First-principles data

formula; symmetry; method; remark; formation energy [eV/atom]
Al2SnWO8; Cm; PBE; -; -2.29
ZrW2TiSi4; Pmm2; PET-OMAD-S (machine-learned potential); -; -0.33
PtTiN2; R-3m; PBEsol; -; -0.17
Li4In3GaSe8; R3m; r2SCAN+D4; doubtful: it includes the strain energy of another functional's geometry; -0.95
Cd2AsCl; P3m1; LAK; -; -0.63
AuZn2InSe4; I-42m; PET-OMAD-S (machine-learned potential); -; -0.45
ordered HgS0.5Te0.5; Cm; r2SCAN; doubtful; -0.16
Ir2Pt2GeSi3; Pm; SevenNet-0 (machine-learned potential); -; -0.66
InGaAl2Sb4; Cm; r2SCAN; doubtful: it includes the strain energy of another functional's geometry; -0.24
ordered Si0.5Ge0.5; P6_3/mmc; revPBE; doubtful: it includes the strain energy of another functional's geometry; 0.37
Cu3Au3Sn2; Amm2; PET-OMat-S (machine-learned potential); -; -0.02
W2Zr2Se7Te; P3m1; vdW-DF-C09; doubtful: it includes the strain energy of another functional's geometry; -0.76
ordered Al0.2Ga0.8As; I-4; PBEsol; -; -0.34
CaHfAg7Hg3; Pm; PBE; doubtful: it includes the strain energy of another functional's geometry; -0.03
Pb2YInSe5; Cmc2_1; MACE-MPA-0 (machine-learned potential); -; -0.92
MgCd3Sn2O6; P3m1; SevenNet-l3i5 (machine-learned potential); -; -1.20